Computed values

With r2SCAN on r2SCAN+rVV10 geometries, we obtain for a surface Zn atom (bonded to 4 O; 1.4 Å below the adsorbate-free surface's top heavy atom) beside the adsorbed product of the step O-ZnEt* + OH → O-Zn(OH)* + Et (earlier: ZnEt2 binds at O-H and loses Et as C2H6) on hydroxylated (0001) surface of wurtzite ZnO with 5.6 bridging OH groups per nm² (adsorption density 0.92 nm⁻²) (remark: the slab has an unscreened polarization field; the product may have lower forms) a ground-state QTAIM charge of Zn of 1.28 e and a Bader charge of Zn with the core hole (hole charge included) of 1.84 e. With r²SCAN, we obtain for an added Zn atom in a-Ni60Nb40 (relaxed from the largest voids, site-averaged) (remark: a learned potential made the glass) an atoms-in-molecules (AIM) charge on Zn at the saddle of the easiest diffusion jump of -0.18 e, a QTAIM atomic volume of Zn at the saddle point of the hop with the smallest migration barrier of 12.9 Å^3, a magnetic moment of Zn at the saddle point of the jump with the lowest migration barrier of 0 μB and a nearest-neighbour distance of Zn at the saddle point of the lowest-barrier hop of 2.29 Å. Calculations on Zn on Ti's site in amorphous Ru50Ti50 (mean over sites) with r²SCAN (remark: a learned potential made the glass) yield a QTAIM charge of Zn of -0.09 e, a VB(Zn) of 13.2 Å^3, a magnetic moment of Zn of 0 μB and a first-neighbour distance of the Zn atom of 2.56 Å.